Simulation summary

the gas-phase dissociative electron attachment e⁻ + SnOBr2 → SnBr2⁻ + O | B2GP-PLYP-D3(BJ)//ωB97X-D3(BJ) (remark: not checked against measurements) | E$_{th}$ (thermochemical, 0 K) 0.70 eV
MoO$_{2}$NBr* on the Mo/N-terminated β-Mo$_{2}$N(001) surface | rev-vdW-DF2 (remark: this method missed its lab check) | formation energy with Mo(s), HBr(g), NH$_{3}$(g), H$_{2}$O(g) and H$_{2}$(g) as reference species -3.92 eV
bare Ir(111), reaction TiCl3* → TiCl2* + Cl* (further dissociation; following TiCl4 → TiCl3* + Cl*; the grafted Ti is bonded to three Ir of the surface), 1.02 nm² cell | r2SCAN+rVV10 | transition-state interatomic distance of the Ti–Cl bond broken in the reaction 3.36 Å | lower bound on the imaginary frequency of the transition state 55 cm-1
otherwise H-covered Si(001)-2×1, reaction Si3H8(g) → Si2H5* + SiH3* (dissociative adsorption; Si2H5 goes to the Si atom and SiH3 to the Ge atom) at neighbouring atoms of two dimers in one row (bare Si and bare Ge), 2.36 nm² cell | RPBE//r2SCAN+rVV10 (remark: not checked against measurements) | adsorption energy before reaction, E(adsorbed) − E(separated) 0.06 eV | reaction energy relative to the separated reactants -1.57 eV